a single Zr adatom supported on a MoSe2 monolayer sheet was studied in r²SCAN+rVV10 (remark: this method missed its lab check on metal adatoms; one such structure, met by chance), where its adsorption energy from the isolated gas-phase atom, surface-incorporated or rearranged configuration equals -4.124 eV.
Within r²SCAN+rVV10, a single Sn adatom on Si(111), with one Cl on each top Si atom (remark: this method missed its lab check on metal adatoms; one such structure, met by chance) is found to have an adsorption energy from the isolated gas-phase atom, surface-incorporated or rearranged configuration of -1.248 eV.
a single adatom of Ru on Cu(100) with one quarter of its top-layer sites taken by Sn was studied in r²SCAN+rVV10 (remark: this method missed its lab check on metal adatoms; a lower site may have been missed; the added element's arrangement is assumed; one such structure, met by chance), where its adsorption energy from the isolated gas-phase atom, surface-incorporated or rearranged configuration equals -5.440 eV.
a single Cr adatom at a B step (with a triangular microfacet) of Pd(111) was studied in DFT (PBEsol) (remark: the same calculation in r2SCAN+rVV10 missed its lab check on metal adatoms; the program warned about an electronic state; one such structure, met by chance), where its adsorption energy from the isolated gas-phase atom, surface-incorporated or rearranged configuration equals -4.500 eV.